HSE run on H_i near the o-HfO2(100)/a-Al2O3 interface, 6.3 Å into orthorhombic HfO2 from interface 2, bonded to 1 O in charge state +1 and to 2 Hf in charge state -1 (remark: one site in one model; shallow levels aren't counted; its depth differs with its charge) finished: stable charge with the Fermi level at the VBM of orthorhombic HfO2 = 1 e, stable charge with the Fermi level at the CBM of orthorhombic HfO2 = -1 e